Computed values

BaCaCuS₃ [C2/m, no. 12] by r2SCAN meta-GGA → DOS at the Fermi level 0.49 per eV per atom
YHf₂Fe₉ [R3̄m, no. 166] by r2SCAN meta-GGA → DOS at the Fermi level 0.45 per eV per atom
La₃CuIn₃Ge₂ [P6̄2m, no. 189] by r2SCAN meta-GGA → DOS at the Fermi level 0.57 per eV per atom
SrCu₆Ga₆ [Immm, no. 71] by r2SCAN meta-GGA → DOS at the Fermi level 0.29 per eV per atom
CaCu2Sn [P63/mmc] by r2SCAN meta-GGA → DOS at the Fermi level 0.35 per eV per atom
GdCuZn₂ [Cmcm, no. 63] by r2SCAN meta-GGA → DOS at the Fermi level 0.49 per eV per atom
Sc₆Fe [Pnma, no. 62] by r2SCAN meta-GGA → DOS at the Fermi level 0.77 per eV per atom
RhPt3B2 [Pm] by r2SCAN meta-GGA → DOS at the Fermi level 0.30 per eV per atom